When AsSb (Fm-3m) is calculated with r2SCAN+rVV10 (remark: doubtful: the k-mesh, or the interpolation on it, may be too coarse), the density of states N(E) averaged over approximately EF ± 0.2 eV is 0.292 states/eV per atom and the mean Fermi velocity ⟨vF⟩ is 7.564 10⁵ m/s. When Co3Pt2 (P-3m1) (+1.5% biaxial strain in the (0001) plane) is calculated with PBEsol (remark: doubtful), the net spin moment is 1.10 μB/atom. When BGa3N8Y4 (P3m1) is calculated with PET-OMat-S (machine-learned potential), the mean atomic volume is 14.5 Å^3/atom. When Cd5HgS5Te (P3m1) (at 8 GPa) is calculated with SevenNet-0+D3(BJ) (machine-learned potential), the mean atomic volume is 23.9 Å^3/atom. We ran HSE06 on Sr2Ca2AsBiO (I4mm) (+1.5% biaxial strain in the (110) plane) and found that its calculated band gap is 1.59 eV. When CaHfSe3 (Amm2) is calculated with PET-MAD-S 1.6 (machine-learned potential), the E_f is -1.55 eV atom⁻¹. We ran LDA on MnTeS2 (R-3m) (+2% biaxial strain in the (0001) plane) and found that its mL (most magnetic element) is 0.017 Bohr magnetons, its E_strained − E_unstrained is 8.051 meV per atom and its ⟨σ∥⟩ (tension positive) is 3.235 GPa. When EuCa6 (R-3) (-1.2% biaxial strain in the (0001) plane) is calculated with PBEsol (remark: doubtful: the average over energy may be far from the value at the Fermi level itself, and can even change the other way), the density of states N(E) averaged over approximately EF ± 0.2 eV is 1.339 states/eV per atom. We ran PET-OMat-S (machine-learned potential) on BrCl3Cs2I2Sn (Fmm2) and found that its mean atomic volume is 40.5 Å^3/atom. We ran HSE06+D3 on SO3 (Ama2) and found that its conduction-band effective mass is 0.74 m_0. When CrFe3Te4 (P-43m) (-2% biaxial strain in the (001) plane) is calculated with r2SCAN, the calculated band gap is 0.00 eV. We ran PBEsol on Cd2S3Te2Zn3 (R3m) (on the lattice of Mg2Zn3S3Te2) and found that its calculated minimum direct energy gap is 0.410 eV.